Simulation summary

Task: estimate the r2SCAN ΔSCF result for a Pt atom (bonded to 1 H at 1.58 Å and 9 Pt at 2.68 to 3.08 Å; bonded to the added H; in the electrode's outer plane) at H on O's site (1.7 Å into the monoclinic HfO2(010) from the electrode's outer plane) in a stack of monoclinic HfO2(010) sandwiched between Pt(111) electrodes (remark: atoms' shifts narrowly missed their lab check; one small model of the interface).
Answer: ΔE_B(Pt 4f) relative to the same atom in the defect-free system 0.41 eV